Computed values

| crystal | symmetry | case | method | remark | result |
|---|---|---|---|---|---|
| HCOOH(ads) → CHOH(ads) + O(ads) on Ru(0001) at a CO precoverage of 5.9 nm⁻² | - | cell cross-section 1.02 nm^2 | r2SCAN+rVV10//rev-vdW-DF2 | the same calculation in rev-vdW-DF2 missed its lab check on clean surfaces' barriers; any barrier to entering the layer is left out | transition-state energy referenced to the vapor-phase reactant -0.22 eV |
| vacant O site near the boundary between non-crystalline SiO2 and non-crystalline InGaZnO4 | - | 6.3 Å into the amorphous InGaZnO4 from interface 2, total charge +2, reaction: H in the O vacancy + H on a nearby anion → the vacancy + H2 | DFT (r2SCAN) | one path at one site in one model; the end is hardly a minimum; the reactants have a lower arrangement; only H's modes are counted, with one too many at the saddle; not checked against measurements | ZPE(TS) − ZPE(initial state), H isotope -0.082 eV; ZPE(TS) − ZPE(initial state), D isotope -0.058 eV; ΔZPE of the reverse barrier with hydrogen -0.005 eV; zero-point shift of the backward barrier, ²H -0.004 eV; ZPE correction to the reaction energy (H) -0.077 eV; ΔE_ZPE (reaction, D) -0.054 eV |
| gaseous SnMe3Et | - | name: ethyltrimethyltin | binary-encounter-Bethe (BEB) theory on Hartree-Fock orbitals with an ωB97M-V threshold | not checked against measurements | Maxwellian-averaged ionization rate coefficient at an electron temperature of 2 eV 4.7e-16 m³/s; Maxwellian-averaged ionization rate coefficient at an electron temperature of 3 eV 3.8e-15 m³/s; Maxwellian-averaged ionization rate coefficient at an electron temperature of 5 eV 2.5e-14 m³/s; Maxwellian-averaged ionization rate coefficient at an electron temperature of 10 eV 1.3e-13 m³/s |
| rearranged form of amorphous SiO2 with F | - | one impact of a neutral 25 eV Ar atom, incident along the normal, on a line that passes 0.81 Å from F at the top and 1.47 Å from Si 1.3 Å below the top, slab at 0 K, depths below the host's highest atom, negative above it | r2SCAN molecular dynamics | one trajectory, not a mean; a learned potential made the glass | depth of the impinging particle after 1.2 fs of simulation time -3.11 Å; depth of the impinging particle after 7.1 fs of simulation time -2.46 Å; depth of the impinging particle after 13.1 fs of simulation time -1.82 Å; depth of the impinging particle after 19.6 fs of simulation time -1.18 Å; depth of the impinging particle after 21.1 fs of simulation time -1.06 Å; depth of the impinging particle after 27.9 fs of simulation time -0.62 Å |
| aqueous [Pt(OH)2(H2O)2] | - | square planar, singlet | B3LYP-D4/C-PCM with 12 explicit outer waters | - | mean bond length ⟨Pt–OH⟩ 2.013 Å; ⟨r(Pt–OH2)⟩ 2.084 Å; average number of hydrogen bonds donated to outer-sphere water molecules 5.7; mean number of HOH···solute hydrogen bonds from the outer waters 5.3 |
| initially bare amorphous InGaZnO4, after replacing 7.7 O per nm² by 2 Cl each | - | reaction O(surface) + Cl2(g) → 2 Cl(surface) + 1/2 O2(g), 1.16 nm² cell | rev-vdW-DF2//r2SCAN+rVV10 | not checked against measurements; a rebuilt layer, which a real surface needn't reach; one patch of a glass that a learned potential made | mean ΔE_rxn from zero up to this coverage -0.99 eV |
| amorphous Ga-Zn oxide (Ga:Zn = 5:1) | - | Ga atom (neighbours O at 1.79, 1.83, 1.91 and 1.91 Å; nearest metal Ga at 2.99 Å; 2.95 Å from the defect) at interstitial H (charge 0; as H on metal; nearest metals Zn at 1.9 Å, Ga at 2.2 Å, Ga at 2.8 Å, Ga at 2.9 Å and Ga at 3.0 Å) | HSE06 on r2SCAN geometries | a learned potential made the glass; this method's Ga and In couplings were 30 to 70% too small in two measured radicals; the isotropic part lacks core polarization; this form is never the stable one in HSE06 | ⁶⁹Ga isotropic hyperfine coupling constant -16.9 MHz; smallest-magnitude principal value of the ⁶⁹Ga hyperfine tensor -16.3 MHz; ⁶⁹Ga hyperfine principal value (intermediate in magnitude) -17.0 MHz; ⁶⁹Ga hyperfine coupling Azz (largest-magnitude principal value) -17.4 MHz |
| amorphous ZrO2 film on amorphous Al2O3 | - | Zr atom (bonded to 7 O at 2.02 to 2.28 Å; 3.0 Å from the defect's centre; 3.2 Å into the amorphous ZrO2 from the interface) at an O vacancy (charge +2; 1.7 Å into the amorphous ZrO2 from the interface) in a stack | HSE06 ΔSCF | atoms' shifts narrowly missed their lab check; one small model of the interface; includes a wider rearrangement of the stack | Zr 3d core-level shift (CLS) referenced to the same atom in the defect-free cell 0.38 eV |
| NiAl | Pm-3m | in hydrostatic tension | DFT (r2SCAN) | - | lowest vibrational frequency of a small supercell at 8% average linear strain (rigid translations removed, imaginary shown as negative) 1.26 THz |
| 4H-SiC | P6_3mc, #186 | missing silicon atom (VSi), 4H polytype, charge -2, spin 1, on the quasi-cubic site of Si, about Cs symmetry, nucleus: C with 4 Si at 1.88 to 1.89 Å, 3.13 Å from the atom with the most spin | r2SCAN on HSE06 geometries | not fully relaxed; in a test radical the isotropic part was over 25% off the all-electron value | isotropic HFCC for ¹³C -7.71 MHz; dipolar ¹³C hyperfine coupling constant T (A∥ = a_iso + 2T) -1.04 MHz |
| formation of the SiH(OH2)⁺/H⁻ ion pair in electron collisions with free SiH2(OH2) molecules | - | - | r2SCAN-D4//ωB97X-D3(BJ) | not checked against measurements | thermochemical threshold Eth(0 K) 9.08 eV |
| OH-terminated amorphous Al2O3 (7.2 OH nm⁻²) | - | reaction [C5H7O2]* + Mo(NtBu)2(NMe2)2 → NMe2* + [C5H7O2]Mo(NtBu)2(NMe2)* (Mo(NtBu)2(NMe2)2 = bis(tert-butylimido)bis(dimethylamido)molybdenum) at a full inhibitor layer of acetylacetone (enol) (bound by Hacac + OH* → C5H7O2* + H2O; 3.6 per nm²), less one molecule per cell,, simulation cell cross-section 1.11 nm² | ωB97M-V//r2SCAN+rVV10 | not checked against measurements; a lower path may exist; one patch of a glass that a learned potential made; the slab has a lower form | ΔETS (vs. separated reactants) 1.33 eV |
| cubic C | Fd-3m, #227 | migration of the argon interstitial, path: the lowest for long-range travel, charge 0 | DFT (PBEsol) | the same calculation in r2SCAN missed its lab check | migration volume (positive if pressure raises the barrier) 1.0 Å³; rate of change of the diffusion barrier with equibiaxial tensile strain in the (001) plane, lowest value over orientations -129 meV/%; strain derivative of the migration barrier for biaxial strain in the (001) plane (tensile positive), maximum over orientations 105 meV/%; smallest signed change in migration barrier per unit tensile strain over all orientations, uniaxial stress along [110] -284 meV/%; highest change in migration barrier per unit tensile strain over all orientations, uniaxial stress along [110] 343 meV/% |
| dissociative attachment process e + AsI3 → I + AsI2⁻ in the gas phase | - | - | ωB97M-V//ωB97X-D3(BJ) | not checked against measurements; a ground state's spin is unsure | thermochemical threshold Eth(0 K) -0.36 eV |
| monoclinic HfO2 | P21/c | In on Hf's site next to interstitial H, charge 0, C1 symmetry | PBEsol at r2SCAN's lattice | - | H–O bond length at the defect 0.992 Å; d(H···O) from the defect H to the closest acceptor it faces 1.941 Å |
| the gas-phase ion-pair formation e⁻ + Ni(OH)2 → Ni(OH)⁺ + OH⁻ + e⁻ | - | - | CCSD(T)//ωB97X-D3(BJ) | not checked against measurements | thermochemical threshold Eth(0 K) 10.79 eV |